With DFT (r2SCAN), we obtain for MoMn2Al5 [I4/mmm, no. 139] (-3% axial strain in the [100] direction) a density of states within about 0.2 eV of the Fermi level of 0.457 states/eV per atom, a spin polarisation near the Fermi level of 18.10 %, a largest spin moment on one atom of 2.778 μB, an energy relative to the unstrained cell of 5.581 meV/atom and a uniaxial stress, positive in tension of -4.160 GPa.
With DFT (LDA), we obtain for MgCdPt4Ga2 [Cmmm, no. 65] a calculated band gap of 0.00 eV.